{"formula": "YIrH6", "sg": "No. 166", "xc": "TASK", "calculated minimum direct band gap [eV]": 3.702}
{"formula": "ZrNb2Pt", "sg": "No. 40", "case": "at 3 GPa", "xc": "PBEsol", "DOS within ~0.2 eV of EF [states/eV per atom]": 0.670}
{"formula": "Zr2GaB", "sg": "No. 166", "case": "-1% biaxial strain in the (11-20) plane", "xc": "SevenNet-l3i5 (machine-learned potential)", "elastic strain energy [meV per atom]": 1.820, "mean in-plane stress σ∥ (positive = tensile) [GPa]": -1.659}
{"formula": "TaMoCo5Ni", "sg": "P4/mmm", "xc": "r²SCAN", "magnetic moment [μ_B/atom]": 0.23}
{"formula": "MnCo2", "sg": "No. 227", "case": "on the lattice of TiCo2", "xc": "r²SCAN", "magnetic moment [μ_B/atom]": 2.42}
{"formula": "Ga2In2As3Sb", "sg": "No. 156", "xc": "HSE06", "c33 [GPa]": 127.1, "c44 [GPa]": 27.86, "VRH Poisson's ratio": 0.261, "HV (empirical estimate) [GPa]": 5.035, "longitudinal wave velocity of the polycrystalline aggregate [km/s]": 4.349, "transverse sound velocity vt of the polycrystalline aggregate [km/s]": 2.472}
{"formula": "ordered PtIn0.75Al0.25", "sg": "No. 139", "xc": "PET-OMAD-S (machine-learned potential)", "E_form [eV/atom]": -0.49}
{"formula": "BaAgNiAl5", "sg": "C2/m", "case": "+1.5% uniaxial strain along [010]", "xc": "r²SCAN", "maximum distance from Ni to its first-shell neighbors [Å]": 2.510, "strain averaged over the two transverse directions [%]": -0.251}
{"formula": "Co3Ag3Sn2", "sg": "No. 115", "xc": "HSE06", "magnetic moment [μ_B/atom]": 0.65}
{"formula": "Mn7CuO8", "sg": "No. 123", "xc": "PBEsol", "remark": "not the ground state; without LO-TO splitting", "ω_max(Γ) [cm^-1]": 443}
{"formula": "NiAs-type ScTe", "case": "-1.6% uniaxial strain along [11-20]", "xc": "PBEsol+SOC", "DOS within ~0.2 eV of EF [states/eV per atom]": 0.845, "⟨vF⟩ [10⁵ m/s]": 2.929}
{"formula": "ZrScRu7", "sg": "Cm", "xc": "r²SCAN", "DOS within ~0.2 eV of EF [states/eV per atom]": 0.981}
{"formula": "Au4Ag3In3Sn2", "sg": "No. 160", "xc": "PBEsol", "DOS within ~0.4 eV of EF [states/eV per atom]": 0.350}
{"formula": "V8CrMo3", "sg": "C2/m", "case": "+1.5% biaxial strain in the (100) plane", "xc": "HSE06", "DOS within ~0.4 eV of EF [states/eV per atom]": 0.862, "elastic strain energy [meV per atom]": 5.954, "mean in-plane stress σ∥ (positive = tensile) [GPa]": 4.758}
{"formula": "Mg3STe2", "sg": "No. 44", "xc": "vdW-DF2", "Debye temperature ΘD from the average sound velocity [K]": 238.5}
{"formula": "Ag4ScGaB2S8", "sg": "C2", "xc": "MACE-MPA-0 (machine-learned potential)", "remark": "without LO-TO splitting", "ω_max(Γ) [cm^-1]": 575}
{"formula": "AgCu2GaTe4", "sg": "I-42m", "xc": "N12", "cell volume per atom [Å³/atom]": 27.2}
{"formula": "Zr3TaNb8", "sg": "No. 160", "case": "+1% biaxial strain in the (10-10) plane, other dimensions held", "xc": "HSE06", "DOS within ~0.4 eV of EF [states/eV per atom]": 1.325, "elastic strain energy [meV per atom]": 3.924, "mean in-plane stress σ∥ (positive = tensile) [GPa]": 3.067}
{"formula": "BeZnSe2", "sg": "No. 26", "xc": "r²SCAN", "harmonic average of the effective mass of holes over crystal directions [m_e]": 0.444}
{"formula": "Ni2Ag3", "sg": "No. 71", "case": "on the lattice of Ni2Cu3", "xc": "PBEsol+DMFT", "calculated energy band gap [eV]": 0.00}
{"formula": "Ba2WTiO6", "sg": "No. 225", "case": "on the lattice of Sr2WTiO6", "xc": "HSE06", "DOS within ~0.2 eV of EF [states/eV per atom]": 0.234}
{"formula": "Sc6AlGaO", "sg": "P42/mmc", "xc": "OFR2", "remark": "doubtful: it includes the strain energy of another functional's geometry", "E_form [eV/atom]": -0.96}
{"formula": "NpBi", "sg": "Fm-3m", "xc": "PBEsol", "magnetic moment [μ_B/atom]": 1.99}
{"formula": "Cu5Zn4In", "sg": "P4/mmm", "case": "+0.8% uniaxial strain along [110]", "xc": "HSE06", "cell volume per atom [Å³/atom]": 13.9}
{"formula": "SrMgPd2Hg", "sg": "No. 119", "xc": "LDA", "cell volume per atom [Å³/atom]": 21.1}
{"formula": "SbInF6", "sg": "No. 148", "xc": "r²SCAN", "VRH shear modulus G [GPa]": 14.55, "Young's modulus E in the Hill approximation [GPa]": 33.04, "c11 [GPa]": 27.36, "c12 [GPa]": -3.12, "c13 [GPa]": 18.83}
{"formula": "AgAuB2S4", "sg": "I-4", "xc": "TM", "remark": "doubtful: it includes the strain energy of another functional's geometry", "E_form [eV/atom]": -0.16}
{"formula": "NbRhCu2Ni2", "sg": "Imm2", "xc": "PET-OMat-S (machine-learned potential)", "VRH shear modulus G [GPa]": 84.35, "Young's modulus E in the Hill approximation [GPa]": 222.0, "VRH Poisson's ratio": 0.316, "longitudinal wave velocity of the polycrystalline aggregate [km/s]": 5.700, "transverse sound velocity vt of the polycrystalline aggregate [km/s]": 2.958, "Debye temperature ΘD from the average sound velocity [K]": 423.1}
{"formula": "HfSn4Se10", "sg": "No. 164", "case": "-3% uniaxial strain along [1-100]", "xc": "r2SCAN+D3(BJ)", "calculated energy band gap [eV]": 0.50}
{"formula": "IrFeZn6", "sg": "No. 25", "xc": "HISS", "remark": "not the ground state", "magnetic moment [μ_B/atom]": 0.34}
{"formula": "Ni2In", "sg": "No. 62", "case": "+0.5% uniaxial strain along [001]", "xc": "AM05", "calculated energy band gap [eV]": 0.00}
{"formula": "CdBH5", "sg": "No. 15", "case": "-1% biaxial strain in the (001) plane", "xc": "SOGGA", "harmonic average of the effective mass of holes over crystal directions [m_e]": 0.794, "elastic strain energy [meV per atom]": 0.372, "mean in-plane stress σ∥ (positive = tensile) [GPa]": -0.395}